Calculated properties

We ran vdW-DF-cx on a (001) film of LaRuIn4 (about 15 Å thick (on the ordered crystal's own axes)) and found that its work function φ is 3.46 eV.
We ran DFT-PBEsol on a neutral Ca-on-Pd antisite (Ca(Pd)) (site 2 of 4) in CaMg2Pd9 (space group #123) (24-atom cell, from the pure elements) and found that its defect formation energy is -0.51 eV.
We ran DFT-PBEsol on CGe8Sn (space group #160) and found that its lowest q = 0 optical phonon frequency ν_opt (minus sign if imaginary) is 38.73 cm⁻¹.
When Ir2MoNi6Rh6W (space group #121) is calculated with DFT-r2SCAN, the mean atomic volume is 12.9 Å³/atom.
When CsAlTe2 (space group I4/mcm) is calculated with DFT-r2SCAN, the mean atomic volume is 38.0 Å³/atom.
We ran DFT-HSE06 on Cs2Hg3Se4 (space group C2/m) and found that its computed max. energy gap near E_F is 2.165 eV and its computed E_LUMO − E_HOMO is 2.165 eV. Experiment gives Cs2Hg3Se4 (Ibam) a band gap of 2.6 eV.
When Sr incorporated on the Y sublattice (Sr(Y)) in Au2RhY (space group #123) (1 in 8) is calculated with DFT-PBEsol (remark: doubtful), the density of states N(E) averaged over approximately E_F ± 0.4 eV is 0.146 states/eV per atom.
When the (010) surface of Pb4SnSSe4 (space group C2/m) (4.3 Å film) is calculated with DFT-PBEsol, the electron affinity (EA) is 3.31 eV.
We ran r2SCANh on a neutral Si monovacancy (V(Si)) in low quartz (O2Si) (27-atom cell) and found that its computed max. energy gap near E_F is 3.220 eV, its computed E_LUMO − E_HOMO is 2.017 eV, its cell spin magnetic moment is 4 Bohr magnetons and its maximum local spin moment is 0.848 Bohr magnetons. In the lab, undoped O2Si (hexagonal, P3121) shows a band gap of 8.9 eV (direct).
We ran SCAN+rVV10 on Nb2SiSTe (space group P3m1) and found that its density of states N(E) averaged over approximately E_F ± 0.4 eV is 0.357 states/eV per atom.
When the Ca2GaSi (010) surface (space group #38) (13.2 Å film) is calculated with WC, the work function φ is 3.32 eV.
When Re incorporated on the Mn sublattice (Re(Mn)) in FeMnSn4 (space group #97) (1 in 4) is calculated with r2SCAN+rVV10, the substitution energy is 0.40 eV.